Simulation summary

When the reaction SiHCl3* → SiCl3* + H* on Ru/Si-terminated CsCl-type RuSi(110) precovered with 12.3 O per nm² (0.97 nm² cell) is calculated with harmonic transition-state theory on rev-vdW-DF2 (remark: this method missed its lab check on clean surfaces' barriers; the layer has a lower arrangement that the search missed; the barrier may be too high, as the path starts above the reactants' lowest state; the surface itself rearranges; counts from the reactant's rearranged layer; the top may be too high, as its layer is in a higher form than the reactant's; the search may have missed a lower arrangement of the layer; may include a further rebuilding of the surface; may be too fast, as any rise to the separated fragments isn't counted), the log10 of the reactive sticking coefficient at 300 °C, neglecting site blocking by the layer is -14.5.
When the reaction Al(N(CH3)2)3* → Al(N(CH3)2)2* + N(CH3)2* on Al-terminated RuAl(100) precovered with 14.9 Al per nm² (1.61 nm² cell) is calculated with harmonic transition-state theory on rev-vdW-DF2 (remark: this method missed its lab check on clean surfaces' barriers; the layer is metastable; may be too fast, as any rise to the separated fragments isn't counted), the log10 of the reactive sticking coefficient at 300 °C is 0.0.
When the reaction MoO2(acac)2* → MoO(acac)2* + O* on Mo(110) precovered with 9.1 NH per nm² (1.75 nm² cell, acac: acetylacetonate) is calculated with harmonic transition-state theory on optB88-vdW//rev-vdW-DF2 (remark: the same calculation in rev-vdW-DF2 missed its lab check on clean surfaces' barriers; the layer has a lower arrangement that the search missed; the barrier may be too high, as the path starts above the reactants' lowest state; the layer rearranges into a higher form than its reference, and a lower one may exist; any barrier to entering the layer is left out; may be too fast, as any rise to the separated fragments isn't counted), the log10 of the reactive sticking coefficient at 300 °C, neglecting site blocking by the layer is 0.0.
When CH3CH2I* → CH3CHI* + H* on Ru(0001) at a DMBD precoverage of 1.3 nm⁻² (1.59 nm² cell, dmbd: 2,3-dimethylbutadiene) is calculated with harmonic transition-state theory on RPBE//rev-vdW-DF2 (remark: any barrier to entering the layer is left out; only an estimate, as no saddle converged; further bonds break past the saddle), the log10 of the reactive sticking coefficient at 300 °C, neglecting site blocking by the layer is -14.1.
We ran harmonic transition-state theory on rev-vdW-DF2 on the reaction AlI3* → AlI2* + I* on Al/Sc-terminated Al3Sc(111) precovered with 2.5 (MeCp) per nm² (2.03 nm² cell) (remark: this method missed its lab check on clean surfaces' barriers; the surface itself rearranges; may include a further rebuilding of the surface; may be too fast, as any rise to the separated fragments isn't counted) and found that its log10 of the reactive sticking coefficient at 300 °C, neglecting site blocking by the layer is 0.0.
We ran harmonic transition-state theory on RPBE//rev-vdW-DF2 on Co(CH2CHCH2)(CO)3* dissociation to Co(CO)3* and CH2CHCH2* on the Si-terminated CoSi2(111) surface at a precoverage of 6.1 I nm⁻² (1.49 nm² cell) (remark: the barrier may be far too high, as the path may not begin at the reactant's lowest pose; the layer rearranges into a higher form than its reference, and a lower one may exist; the search may have missed a lower arrangement of the layer; a lower path may have been missed; may be too fast, as any rise to the separated fragments isn't counted) and found that its log10 of the reactive sticking coefficient at 300 °C, neglecting site blocking by the layer is -36.9.
We ran harmonic transition-state theory on optB88-vdW//rev-vdW-DF2 on the reaction Si2Cl6* → 2 SiCl3* on Si-terminated IrSi(011) (axes b < a < c) precovered with 19.1 Ir per nm² (1.57 nm² cell) (remark: the same calculation in rev-vdW-DF2 missed its lab check on clean surfaces' barriers; DFT didn't follow the whole path; the saddle is mainly another motion than the bond's breaking; may be too fast, as any rise to the separated fragments isn't counted) and found that its log10 of the reactive sticking coefficient at 300 °C is -2.8.
We ran harmonic transition-state theory on rev-vdW-DF2 on H transfer to the surface (SiH3CH3* → SiH2CH3* + H*) on the Si-terminated (112) slab of tetragonal MoSi2 with a preadsorbed Cl layer of 8.1 atoms nm⁻² (1.24 nm² cell) (remark: this method missed its lab check on clean surfaces' barriers; the layer has a lower arrangement that the search missed; the surface itself rearranges; the layer rearranges into a higher form than its reference, and a lower one may exist; may include a further rebuilding of the surface) and found that its log10 of the reactive sticking coefficient at 300 °C, neglecting site blocking by the layer is -15.2.
We ran harmonic transition-state theory on r2SCAN+rVV10//rev-vdW-DF2 on the reaction Ni(tmeda)Cl2* → NiCl2* + tmeda* on Ni/Si-terminated NiSi(111) precovered with 3.9 I per nm² (1.54 nm² cell, tmeda: tetramethylethylenediamine) (remark: the same calculation in rev-vdW-DF2 missed its lab check on clean surfaces' barriers; the path may rise further; any barrier to entering the layer is left out; only an estimate, as no saddle converged; may be too fast, as any rise to the separated fragments isn't counted; may be bound too weakly, as this method favours another spin) and found that its log10 of the reactive sticking coefficient at 300 °C, neglecting site blocking by the layer is 0.0.
When the decomposition of HCOOH* to CHOH* + O* over Rh(111) in the presence of coadsorbed cyclopentadienyl (Cp) at 1.3 nm⁻² (1.57 nm² cell) is calculated with harmonic transition-state theory on rev-vdW-DF2 (remark: this method missed its lab check on clean surfaces' barriers; any barrier to entering the layer is left out), the log10 of the reactive sticking coefficient at 300 °C, neglecting site blocking by the layer is -6.6.
When the decomposition of surface-bound HCOOH to surface-bound CHOH and O on Ir(211) with 1.8 coadsorbed CH2CHCH2 per nm² (1.09 nm² cell) is calculated with harmonic transition-state theory on optB88-vdW//rev-vdW-DF2 (remark: the same calculation in rev-vdW-DF2 missed its lab check on clean surfaces' barriers; any barrier to entering the layer is left out), the log10 of the reactive sticking coefficient at 300 °C, neglecting site blocking by the layer is -1.2.
We ran harmonic transition-state theory on rev-vdW-DF2 on Si2H6(a) → SiH3SiH2(a) + H(a) on Si-terminated NbSi2(10-12) predosed to a coverage of 6.5 Br atoms/nm² (1.53 nm² cell) (remark: this method missed its lab check on clean surfaces' barriers; the saddle has no imaginary mode on a rigid slab; the surface itself rearranges; any barrier to entering the layer is left out; DFT didn't follow the whole path) and found that its log10 of the reactive sticking coefficient at 300 °C, neglecting site blocking by the layer is -6.7.
We ran harmonic transition-state theory on rev-vdW-DF2 on Br transfer to the surface (WBr5* → WBr4* + Br*) on the Si-terminated (112) slab of tetragonal WSi2 with a preadsorbed H layer of 7.2 atoms nm⁻² (1.24 nm² cell) (remark: this method missed its lab check on clean surfaces' barriers; the layer rearranges into a higher form than its reference, and a lower one may exist; any barrier to entering the layer is left out; may be too fast, as any rise to the separated fragments isn't counted) and found that its log10 of the reactive sticking coefficient at 300 °C, neglecting site blocking by the layer is 0.0.
When SiH2Cl2* → SiHCl2* + H*, Co/Si-terminated CoSi(100), 2.6 acac nm⁻² precoverage (1.56 nm² cell, acac: acetylacetonate) is calculated with harmonic transition-state theory on rev-vdW-DF2 (remark: this method missed its lab check on clean surfaces' barriers; any barrier to entering the layer is left out), the log10 of the reactive sticking coefficient at 300 °C, neglecting site blocking by the layer is -2.1.
We ran harmonic transition-state theory on r2SCAN+rVV10//rev-vdW-DF2 on H loss from SiH3Cl* to form SiH2Cl* and H* on the Si-terminated (111) facet of C54-type TiSi2 already bearing 5.9 I adatoms per nm² (1.36 nm² cell) (remark: the same calculation in rev-vdW-DF2 missed its lab check on clean surfaces' barriers; the layer has a lower arrangement that the search missed; the saddle has no imaginary mode on a rigid slab; the surface itself rearranges; the layer rearranges into a higher form than its reference, and a lower one may exist; any barrier to entering the layer is left out) and found that its log10 of the reactive sticking coefficient at 300 °C, neglecting site blocking by the layer is -5.7.
We ran harmonic transition-state theory on rev-vdW-DF2 on the fragmentation of surface-bound Al(C2H5)3 into surface-bound Al(C2H5)2 and C2H5 on CoAl(110) with Al/Co termination and a pre-existing Co adlayer of 17.6 atoms nm⁻² (0.91 nm² cell) (remark: this method missed its lab check on clean surfaces' barriers; the barrier may be far too high, as the path may not begin at the reactant's lowest pose; the barrier may be far too high, as the top wasn't joined to the reactant; the barrier may be too low, as DFT didn't follow the whole path; no saddle, as the path falls straight to the products; may be too fast, as any rise to the separated fragments isn't counted) and found that its log10 of the reactive sticking coefficient at 300 °C is 0.0.